| Compound | System | Functional | Remark | Si 2p core-electron binding energy shift (ΔCEBE), with the average inside the silicon set to zero [eV] | Initial-state ΔBE(Si 2p) vs. mean line in the Si interior [eV] | Core-hole screening contribution to the Si 2p shift with respect to the average line inside the elemental silicon [eV] |
|---|---|---|---|---|---|---|
| SiO2/Si(001) interface at a compressive biaxial strain of 1.5% | Si atom (bonded to 4 O at 1.61 to 1.62 Å; 5.9 Å into the amorphous SiO2 from the interface) in a stack | PBEsol ΔSCF on HSE06 geometries | atoms' shifts narrowly missed their lab check; one small model of the interface; the frozen core made Si's shifts 12% too large in test molecules; includes this model's interface dipole | 3.88 | 1.53 | 2.35 |